crystal & symmetry & theory & result \\
\hline
LiIrGa2 & Fm-3m & r²SCAN & nearest-neighbour Ir–Ga distance 2.61 Å; nearest-neighbour Li–Ga distance 2.61 Å \\
CuZn2Al & Pmmn & r²SCAN & nearest-neighbour spacing d(Zn–Zn) 2.59 Å; nearest-neighbour Cu–Al distance 2.60 Å \\
strontium iron ruthenium oxide Sr8Fe2Ru2O13 & C2/m & r2SCAN+U & nearest-neighbour Fe–O distance 1.85 Å; nearest-neighbour Ru–O distance 1.90 Å; nearest-neighbour Sr–O distance 2.47 Å \\
copper manganese vanadium sulfide CuMnVS4 & Imma & r²SCAN & nearest-neighbour Cu–S distance 2.25 Å; nearest-neighbour Mn–S distance 2.39 Å; nearest-neighbour V–S distance 2.40 Å \\
intermetallic Ti5TaCo6 & Cmmm & r²SCAN & nearest-neighbour Ti–Co distance 2.58 Å; nearest-neighbour Ta–Co distance 2.61 Å \\
C14H13NO6 & P-1 & r2SCAN+rVV10 & nearest-neighbour H–O distance 0.98 Å; nearest-neighbour C–H distance 1.08 Å; nearest-neighbour H–N distance 1.08 Å; nearest-neighbour C–O distance 1.21 Å; nearest-neighbour spacing d(C–C) 1.38 Å \\
intermetallic NbFeIr & Imma & r²SCAN & nearest-neighbour spacing d(Fe–Fe) 2.41 Å; nearest-neighbour Fe–Ir distance 2.50 Å; nearest-neighbour Nb–Fe distance 2.84 Å \\
Heusler ScPd2In & Fm-3m & r²SCAN & nearest-neighbour Pd–In distance 2.83 Å; nearest-neighbour Sc–Pd distance 2.83 Å \\
intermetallic Y6PdBi2 & P-62m & r2SCAN+rVV10 & nearest-neighbour Y–Pd distance 2.90 Å; nearest-neighbour Y–Bi distance 3.27 Å \\
cesium promethium erbium sulfide Cs3PmEr2S6 & C2/m & r2SCAN+rVV10 & nearest-neighbour Er–S distance 2.74 Å; nearest-neighbour Pm–S distance 2.83 Å; nearest-neighbour Cs–S distance 3.42 Å \\
C15H10N2S & P-1 & r2SCAN+rVV10 & nearest-neighbour H–N distance 1.03 Å; nearest-neighbour C–H distance 1.08 Å; nearest-neighbour C–N distance 1.16 Å; nearest-neighbour spacing d(C–C) 1.39 Å; nearest-neighbour C–S distance 1.74 Å \\
Sc4SiSe3 & P2/c & r²SCAN & nearest-neighbour Sc–Si distance 2.61 Å; nearest-neighbour Sc–Se distance 2.72 Å \\
rubidium titanium selenide RbTiSe3 & P-1 & r2SCAN+rVV10 & nearest-neighbour Ti–Se distance 2.39 Å; nearest-neighbour spacing d(Se–Se) 2.43 Å; nearest-neighbour Rb–Se distance 3.46 Å \\
intermetallic SmGa & Cmcm & r²SCAN & nearest-neighbour spacing d(Ga–Ga) 2.61 Å; nearest-neighbour Sm–Ga distance 3.12 Å \\
intermetallic VRhPd & I4mm & r²SCAN & nearest-neighbour V–Rh distance 2.54 Å; nearest-neighbour V–Pd distance 2.68 Å \\
NpTe2I2 & C2/m & r2SCAN+rVV10 & nearest-neighbour spacing d(Te–Te) 2.68 Å; nearest-neighbour Np–I distance 3.09 Å \\
ScGeSbO6 & P42nm & r²SCAN & nearest-neighbour Ge–O distance 1.90 Å; nearest-neighbour Sb–O distance 1.99 Å; nearest-neighbour Sc–O distance 2.07 Å \\
rhombohedral Fe17Pr2 & - & r²SCAN & nearest-neighbour spacing d(Fe–Fe) 2.40 Å; nearest-neighbour Pr–Fe distance 3.08 Å \\
C10H13ClO2 & P2_1 & r2SCAN+rVV10 & nearest-neighbour C–H distance 1.08 Å; nearest-neighbour C–O distance 1.35 Å; nearest-neighbour spacing d(C–C) 1.39 Å; nearest-neighbour C–Cl distance 1.74 Å \\
lanthanum platinum copper germanide La2Pt3CuGe4 & P-4m2 & r²SCAN & nearest-neighbour Pt–Ge distance 2.51 Å; nearest-neighbour Cu–Ge distance 2.53 Å; nearest-neighbour La–Pt distance 3.32 Å \\
rubidium cerium uranium selenide Rb3Ce2USe6 & C2/m & r2SCAN+rVV10 & nearest-neighbour U–Se distance 2.97 Å; nearest-neighbour Ce–Se distance 3.00 Å; nearest-neighbour Rb–Se distance 3.44 Å \\
intermetallic Co8Ga & I4/mmm & r²SCAN & nearest-neighbour spacing d(Co–Co) 2.42 Å; nearest-neighbour Co–Ga distance 2.55 Å \\
lithium silver iridium fluoride Li2AgIrF8 & Cmmm & r²SCAN & nearest-neighbour Ir–F distance 1.91 Å; nearest-neighbour Li–F distance 1.96 Å; nearest-neighbour Ag–F distance 2.04 Å \\
lithium copper rhodium oxide Li2CuRhO4 & P2/m & r2SCAN+U & nearest-neighbour Cu–O distance 1.94 Å; nearest-neighbour Rh–O distance 2.01 Å; nearest-neighbour Li–O distance 2.02 Å \\
Tl3PaF8 & Pm-3m & r²SCAN & nearest-neighbour Pa–F distance 2.22 Å; nearest-neighbour Tl–F distance 2.84 Å \\
intermetallic Ir2TaGa & I4/mmm & r²SCAN & nearest-neighbour Ir–Ga distance 2.73 Å; nearest-neighbour Ir–Ta distance 2.73 Å \\
FrFe2Br8 & C2/m & r2SCAN+U+rVV10 & nearest-neighbour Fe–Br distance 2.32 Å; nearest-neighbour Fr–Br distance 3.69 Å \\
intermetallic Zr5Pd4Zn & P4/mmm & r²SCAN & nearest-neighbour Zr–Pd distance 2.86 Å; nearest-neighbour Zr–Zn distance 2.89 Å \\
cesium mercury tantalum chloride CsHgTaCl6 & P312 & r2SCAN+rVV10 & nearest-neighbour Ta–Cl distance 2.36 Å; nearest-neighbour Hg–Cl distance 3.38 Å; nearest-neighbour Cs–Cl distance 3.47 Å \\
intermetallic Tm2Pt & Pnma & r²SCAN & nearest-neighbour Tm–Pt distance 2.77 Å \\
thallium mercury cadmium fluoride Tl3HgCd2F9 & P-3m1 & r²SCAN & nearest-neighbour Cd–F distance 2.19 Å; nearest-neighbour Hg–F distance 2.27 Å; nearest-neighbour Tl–F distance 3.03 Å \\
TiMnP & Pnma & r²SCAN & nearest-neighbour Mn–P distance 2.32 Å; nearest-neighbour Ti–P distance 2.53 Å \\